DFT results

Li2ZnSnSe2Te2 in C2 by hybrid DFT (HSE06) => volume 28 Å³ per atom
AuB in P4/nmm by HSEsol => density of states within about 0.2 eV of the Fermi level 0.258 states/eV per atom, mean Fermi velocity 7.479 10⁵ m/s
Nb₄Au₃ in P6/mmm, in the Nb₄Cu₃ lattice by MS-PBEl (remark: doubtful) => density of states within about 0.2 eV of the Fermi level 0.679 states/eV per atom
AcLu₃O₆ in Cm by DFT (r2SCAN) => static permittivity 20
MgGaAlSeSTe₂ in P1, biaxially strained by +1.5% in the (010) plane, cell otherwise fixed by MACE-MPA-0 (machine-learned potential) => energy relative to the unstrained cell 3.372 meV/atom, mean in-plane stress, positive in tension 1.203 GPa
Na₂Li₂ZrO₄ in C2/m by DFT (r2SCAN) (remark: without LO-TO splitting) => top optical phonon 632 cm⁻¹
stannite-type AZTS, biaxially strained by +1% in the (001) plane by DFT-PBEsol => volume 22 Å³ per atom
ScPtCuIn in F-43m by hybrid DFT (HSE06) => bulk modulus 128 GPa
ordered Ba₀.₂₅Sr₀.₇₅NiSi in I4mm, biaxially strained by +2.25% in the (100) plane, cell otherwise fixed by DFT (r2SCAN) => lowest optical phonon at the zone centre (negative if imaginary) 62.42 cm⁻¹
InLaPt₂Al₂ in P3̄m1 by rev-vdW-DF2 => volume 20 Å³ per atom
Zr₄Al₇B in P6̄m2 by r2SCAN+D3(BJ)-ATM => volume 17 Å³ per atom
LiCu3 in Pm-3m by mBEEF => density of states within about 0.2 eV of the Fermi level 0.331 states/eV per atom